Computed values

r²SCAN + transition-state theory gives H interstitial in low-density amorphous InGaZnO4 (4.75 g/cm³) (average of all samples) (remark: a learned potential made the glass; the activation energy is too high, to judge by measurements) a log10 of the defect diffusion coefficient in cm²/s for charge state +1 at 100 °C of -21.0, a log10 of the defect diffusion coefficient in cm²/s for charge state +1 at 200 °C of -16.9, a log10 of the defect diffusion coefficient in cm²/s for charge state +1 at 300 °C of -14.2 and a log10 of the defect diffusion coefficient in cm²/s for charge state +1 at 400 °C of -12.3.
CCSD(T)//ωB97X-D3(BJ) predicts that the gas-phase dissociative electron attachment e⁻ + GaMe2(OEt) → GaMe(OEt) + CH3⁻ (remark: not checked against measurements) has a thermochemical threshold at 0 K of 3.18 eV.
PBEsol + Boltzmann transport with a constant relaxation time gives MgRh6P4 [P-6m2, No. 187] (at the r2SCAN equilibrium geometry) (remark: the same calculation in r2SCAN missed its lab check on Hall coefficients for a constant mean free path; the mean Hall coefficient's sign depends on the scattering that is assumed) a normal Hall coefficient at 295 K (low field along a, negative for n-type conduction) of -2.90 ×10⁻¹⁰ m³/C, a normal Hall coefficient at 295 K in a weak magnetic field parallel to c (negative for n-type conduction) of 2.40 ×10⁻¹⁰ m³/C and an ordinary ⟨RH⟩ (295 K, B → 0, orientation average) of -1.13 ×10⁻¹⁰ m³/C.
RPBE//rev-vdW-DF2 predicts that the reaction H2O* + Cl* → HCl* + OH* on Mo/Si-terminated tetragonal MoSi2(110) (remark: not checked against measurements) has a reaction energy with each species adsorbed separately of 0.91 eV.
RPBE ΔSCF on r²SCAN+rVV10 geometries predicts that a Cl atom (bonded to Al) of intact adsorbed AlCl on adsorbate-free Cu(111) (θ = 1.14 nm⁻²) (remark: not checked against measurements) has a core-level Cl 2p3/2 binding-energy shift (relative to Cl bonded to Al in gaseous aluminium monochloride, after adding the adsorbate-free surface's work function) of -1.68 eV.
r²SCAN on r²SCAN+rVV10 geometries predicts that a surface O atom (bonded to 3 Mo, and to Ga of the adsorbate; 0.2 Å above the adsorbate-free surface's top heavy atom; one of 2 alike) beside reacted GaMe3 (split into C2H6Ga (on O) and CH3 (on Mo)) on Mo(110) with one threefold-site O atom per two top-layer Mo atoms (2×1 periodicity) (θ = 0.89 nm⁻²) (remark: other products may be lower) has a net Bader charge of the oxygen atom in the ground state of -1.21 e, a net Bader charge of the core-ionized oxygen atom, core-hole charge included of -0.81 e and a range of initial-state O 1s core-level shifts among like atoms (max − min) of 0.12 eV.
r²SCAN+rVV10 predicts that the etch step (*N)SiF3 + H2O(g) → *NH + SiF3(OH)(g) (H2O breaking the last Si-N back bond; once the site has reacted with 2 HF) on amorphous Si3N4 with 4.3 × 10¹⁴ F/cm² and 4.3 × 10¹⁴ NH/cm² (at the Si atom initially coordinated to three F at 1.57, 1.57 and 1.58 Å and one N at 1.68 Å, breaking the 1.68 Å bond, 1.16 nm² supercell) (remark: its edge-sharing tetrahedra may be unusually reactive; one patch of a glass that a learned potential made; one site of one small amorphous model; the reference surface relaxed to a lower form; the surface is metastable, as it has a lower form) has a vibrational zero-point energy of the separated products relative to that of the separated reactants of 0.03 eV.
r²SCAN ΔSCF on r²SCAN+rVV10 geometries predicts that a surface Ru atom (bonded to 9 Ru, and to F of the adsorbate; 1.2 Å below the adsorbate-free surface's top heavy atom) beside intact adsorbed BF3 on (2×2)-O/Ru(0001) (0.25 ML, hcp hollow) (θ = 0.99 nm⁻²) (remark: its lab check passed, but had no case like this) has a Ru 3d5/2 core-electron binding energy (CEBE) from EF on a scale anchored to one measured line of 279.66 eV, a Ru 3d5/2 chemical shift referenced to the substrate's own Ru 3d5/2 line of -0.33 eV, an initial-state contribution to the substrate-referenced ruthenium 3d5/2 binding-energy shift of -0.28 eV and a final-state component of the Ru 3d5/2 CLS (referenced to the substrate line) of -0.05 eV.
ωB97M-V/SMD//B3LYP-D4 with no outer waters and a literature proton hydration energy gives the dissociation of aqueous [Cu(C2H4NO2)(H2O)] into H⁺ and [Cu(C2H4NO2)(OH)]⁻ (ligand, in any protonation state: glycinate) (remark: this method missed its lab check; the method's mean absolute error on like measurements is 4.1 log units) a pK_a at 25 °C of 9.8 and a standard reaction free energy ΔG° at 25 °C of 55.9 kJ/mol.
DFT-PBEsol gives the anatase polymorph of TiO2 with 1 O-site vacancy and substitution of 1 Ti by Zn per 12 formula units (most stable configuration found, fully relaxed cell, monoclinic Cm, parent anatase axes with a ≤ b, monodomain, constant strain, T = 0 K) (remark: the same calculation in r2SCAN+rVV10 missed its lab check) an effective k value along b over ±1 MV/cm of 50.3, a field-induced polarization at 1 MV/cm along the b axis, for the stiffer field polarity of 4.36 μC/cm², a stored energy density at 1 MV/cm along the b axis for the stiffer field polarity of 2.17 J/cm³, an electric-field-induced polarisation under 1 MV/cm in the more polarisable sense of the b axis of 4.38 μC/cm² and a b-axis energy storage density (ESD) at 1 MV/cm in the softer sense of 2.18 J/cm³.
HSE06 on r²SCAN geometries predicts that an O atom (bonded to 3 Ga; 2.97 Å from the defect) at an O vacancy holding two H (charge 0; as two H on metals; the missing O was bonded to 1 In, 2 Ga and 1 Zn; nearest metals Ga at 1.8 Å, Ga at 2.1 Å, In at 2.1 Å, Zn at 2.6 Å and Zn at 3.6 Å) in non-crystalline In–Ga–Zn oxide with [In]:[Ga]:[Zn] = 1:2:1 (remark: such values missed their lab check; a learned potential made the glass) has a ¹⁷O quadrupolar coupling constant C_Q of 5.91 MHz.
optB88-vdW//rev-vdW-DF2 predicts that SiCl2 adsorbed at the Ru/Si-terminated (110) face of CsCl-type RuSi (remark: the same calculation in rev-vdW-DF2 missed its lab check on binding energies) has a harmonic ΔG_ads at 200 °C, 10 Pa of -1.17 eV, a harmonic ΔG_ads at 300 °C, 10 Pa of -0.92 eV and a harmonic ΔG_ads at 400 °C, 10 Pa of -0.66 eV.
rev-vdW-DF2 predicts that adsorbed Mo(C6H6) on Si-terminated Mo3Si(110) has an adsorbate net charge from Bader charge analysis of 0.36 e, a ΔΦ upon adsorption (1 adsorbate per 1.35 nm²) of -0.70 eV and a highest adsorbate normal-mode frequency (harmonic approximation) of 3107 cm-1.
HSE06-D3(BJ)//r²SCAN+rVV10 with a CCSD(T) cluster correction gives the etch step (*Si)2Ge(OH)2 + H2O(g) → (*Si)Ge(OH)3 + *SiH (H2O breaking the Ge-Si back bond; once the site has reacted with 1 H2O) on H-covered Si0.5Ge0.5(100) surface (2×1, 1 H on each dimer atom) (reacting Ge: initial d(Ge-O) = 1.79, 1.80 Å, d(Ge-Si) = 2.40, 2.41 Å, 2.41 Å bond broken, 1.22 nm² supercell) (remark: not checked against measurements; one random arrangement of the alloy) an adsorption energy E_ads before reaction (negative = exothermic) of -0.45 eV and a reaction energy from separated reactants to product of -0.02 eV.
a collision-limit estimate on CCSD(T)//PBE0-D3(BJ) predicts that the gas-phase reaction [WOCl4]2 → 2 WOCl4 (remark: not checked against measurements; at the collision or kT/h limit) has an upper-limit estimate of log10(k∞ / s⁻¹) at T = 200 °C of 13.0.
DFT-r2SCAN predicts that the •Si≡Si_2Ge defect in the near-interface region of nitrided SiO2 on Si-lattice-matched strained Si0.75Ge0.25(110) (distance from interface 1 into the Si0.75Ge0.25: 0.7 Å) (remark: one site in one model; the same calculation in HSE06 failed its lab check on Si and SiC) has a defect effective U parameter centered on charge state 0 of 0.73 eV.
r²SCAN-D4//PBE0-D3(BJ) predicts that the gas-phase reaction SiH3Cl → SiH2 + HCl has a reaction enthalpy at 298 K of 332.5 kJ/mol.
r²SCAN-D4//ωB97X-D3(BJ) predicts that the gas-phase dissociative ionization e⁻ + MoO2H → MoO2 + H⁺ + 2 e⁻ (remark: not checked against measurements) has a thermochemical threshold at 0 K of 16.62 eV.
RPBE gives the Si-terminated fluorite CoSi2(111) / CsCl-type IrAl(110) junction (listed from the bottom up, strained by up to 2.3%, each crystal's close-packed rows turned from the last one's by 9°) (remark: the same calculation in r2SCAN missed its lab check; an idealized interface) a work of adhesion (W_adh) between the lower CoSi2 slab and the upper IrAl slab of 2.12 J/m^2.
HSE06 on r²SCAN geometries gives a Ga atom (bonded to 5 O; 3.25 Å from the defect) at interstitial H (charge -1; as a hydroxyl; nearest metals In at 2.6 Å, In at 2.7 Å, In at 2.8 Å, In at 2.9 Å and In at 3.1 Å) in amorphous In-Ga-O with In:Ga = 3:1 (remark: such values missed their lab check; a learned potential made the glass; it may ionize in a larger cell; metals trap two of the electrons, and in HSE06 such forms are almost never as stable as charge +1) a gallium-71 quadrupolar coupling C_Q of 6.9 MHz.
r²SCAN+rVV10 predicts that CF2/Si(100)-(2×1) with NH2 and H on opposite ends of each dimer and every NH2 on the same side of the row (molecular adsorption, coverage 0.85 nm⁻²) (remark: not checked against measurements; at best metastable, as a reacted form is lower in r2SCAN+rVV10) has an adsorption energy E_ads (negative = exothermic) of -0.78 eV.
rev-vdW-DF2//r²SCAN+rVV10 predicts that the etch step (*O)2Si(OH)2 + HCl(g) → (*O)SiCl(OH)2 + *OH (HCl breaking the Si-O back bond) on amorphous SiO2 with an OH coverage of 4.1 nm⁻² (1.45 nm² cell, Si site starting with 1.60, 1.63, 1.64 and 1.64 Å bonds to O) (remark: r2SCAN+rVV10 missed its lab check on barriers; one patch of a glass that a learned potential made; one site of one small amorphous model; the surface is metastable, as it has a lower form) has an activation barrier relative to the adsorbed state of 1.34 eV, a transition-state energy vs. reactants at infinite separation of 1.05 eV, an activation barrier in the reverse direction of 1.06 eV and an overall energy barrier (largest energy rise from any state to any later state) of 1.34 eV.
LAK on r²SCAN geometries predicts that a Ga atom (neighbours O at 1.86 and 1.88 Å; H at 1.78 Å; nearest metal Zn at 2.97 Å; 1.78 Å from the defect) with the most spin in its sphere at an O vacancy holding one H (charge 0; as H on metal; the missing O was bonded to 1 In, 1 Ga and 1 Zn; nearest metals Zn at 2.0 Å, Ga at 2.2 Å, In at 2.2 Å, Ga at 3.0 Å and Zn at 3.5 Å) in non-crystalline In–Ga–Zn oxide with [In]:[Ga]:[Zn] = 2:1:1 (remark: a learned potential made the glass; the structure isn't a minimum in HSE06; it may ionize in a larger cell; this form is never the stable one in HSE06) has a site-projected s spin magnetisation (PAW sphere) of 0.149 electrons, a p-projected spin density integrated over the atomic PAW sphere of 0.112 electrons and an on-site d spin population (PAW sphere) of 0.002 electrons.
r²SCAN+rVV10 predicts that MgCp2 adsorbed on TiN(111), with a full layer of O in the places of the next N, and H on one O in three (coverage 1.08 per nm², intact) (remark: an idealized termination) has a shortest nonbonded H···Ti distance between adsorbate H and surface Ti of 3.11 Å and a largest change in d(Mg–C) from the free to the adsorbed molecule of 0.030 Å.